r²SCAN predicts that Hf3Ti2Sn (space group Cmmm) has a ρλ along the worst axis of 64.7 ×10⁻¹⁶ Ω m².
r²SCAN predicts that Fe2Co5Si (space group Pbam) has a ρλ along the worst axis of 16.0 ×10⁻¹⁶ Ω m² and a transport spin polarization of 73 %.
r²SCAN gives Sr2NiAu (space group Amm2) a ρλ along the worst axis of 45.4 ×10⁻¹⁶ Ω m².
r²SCAN predicts that Zr2Pd2Cu2InAl (space group P-4m2) has a ρλ along the worst axis of 20.1 ×10⁻¹⁶ Ω m².
r²SCAN predicts that CaRhIrAs2 (space group I-4m2) has a ρλ along the worst axis of 17.9 ×10⁻¹⁶ Ω m².
r²SCAN predicts that EuMo2Ge2N (space group P4/mmm) has a ρλ along the worst axis of 23.4 ×10⁻¹⁶ Ω m² and a transport spin polarization of -22 %.
r²SCAN gives SrCu3Ge (space group P4/nmm) a ρλ along the worst axis of 15.9 ×10⁻¹⁶ Ω m².
r²SCAN predicts that La4Zn3Si5 (space group P-6m2) has a ρλ along the worst axis of 54.0 ×10⁻¹⁶ Ω m².